DFT results

According to rev-vdW-DF2, RuCl2(CO)3 adsorbed on Ru/Si-terminated CsCl-type RuSi(110) precovered with 3.1 N(CH3)2 per nm² (0.97 nm² of surface per periodic cell) (remark: the surface itself rearranges) has a minimum adsorbate–surface Ru–Si distance of 2.43 Å, a shortest Ru(adsorbate)–Ru(surface) bond length of 2.88 Å, a minimum adsorbate–surface C–Ru distance of 2.10 Å, a minimum adsorbate–surface Cl–Ru distance of 2.51 Å, a maximum Ru-C bond length within the adsorbate of 2.00 Å and a maximum C-O bond length within the adsorbate of 1.19 Å.